Calculations on a neutral Sb atom on Si's site in clean P/Si(001)-2×1 (periodic cell with a 2.36 nm² cross section) with r2SCAN+rVV10 (remark: a carrier lies partly on the slab's underside) yield a mean length of the Sb atom's bonds to the host (in the second atomic layer) of 2.67 Å, a mean length of the Sb atom's bonds to the host (in the third atomic layer (between the dimer rows)) of 2.62 Å and a mean length of the Sb atom's bonds to the host (in the fourth atomic layer (under a dimer row)) of 2.52 Å.